{"formula": "c-BN", "case": "O_i, zero net charge", "xc": "r2SCAN", "distance between O and its nearest N neighbour [angstrom]": 1.32, "O–N stretching force constant for the nearest N atom [eV/Å²]": 51.2, "O–B distance to the 2 nearest B neighbors [angstrom]": 1.44, "O–B stretching force constant for the 2 nearest B neighbors [eV/Å²]": 17.5}